DFT results

PBE gives rhombohedral In3Ga3AlSb7 (R3m, rhombohedral) (ε_[0001] = -1%, uniaxial) a strain energy per atom of 0.794 meV/atom and a σ (uniaxial, tension positive) of -0.741 GPa.
PBEsol predicts that B2NSb (P3m1) (at 2 GPa) has a calculated band-gap energy of 0.00 eV.
PBE+D3 predicts that InGa3Te4 (P3m1) has a calculated band-gap energy of 0.24 eV.
PBEsol predicts that tetragonal Na8IrPtO8 (P4/m, tetragonal) (ε_[110] = +3.6%, uniaxial) has a strain energy per atom of 3.301 meV/atom and a σ (uniaxial, tension positive) of 1.968 GPa.
vdW-DF-cx predicts that villiaumite (NaF) (ε_[110] = -2%, uniaxial) has a lowest optical-branch frequency at the BZ center (negative for an imaginary mode) of 236.1 cm⁻¹.
r2SCAN predicts that hexagonal ThPtPb (P-62m, hexagonal) has a calculated density of 14.27 g/cc, a mean NN distance of 2.949 Å, an a-axis lattice constant of 7.652 Å, a cell parameter along the c axis of 4.367 Å and a mean distance between the platinum site and the 9 closest atoms of 3.057 Å.
PBEsol gives hexagonal Ni2Ge (P6_3/mmc, hexagonal) (using the Pt2Ge cell parameters) a calculated band-gap energy of 0.00 eV.
GFN1-xTB (tight binding) gives anatase TiO2 (I41/amd) (at 4.5 GPa) a ΔH relative to Fd-3m of -357.6 meV/atom.
PBEsol predicts that tetragonal Li2Ca2AsSb (P4mm, tetragonal) has a formation energy from the elements of -0.72 eV per atom.
PBEsol gives orthorhombic WGeSi (Pmc2_1, orthorhombic) a calculated band-gap energy of 0.00 eV.
PBEsol predicts that orthorhombic Co3Cu3Sn2 (Pmm2, orthorhombic) has a DOS near EF (about ±0.2 eV) of 0.902 states/eV per atom, a degree of spin polarisation around EF of -39.31 % and a maximum spin magnetic moment on a single atom of 0.963 μB.
PW91 predicts that TaCoGe2Si2 (R3m) has an atomic volume of 16.0 A^3/atom.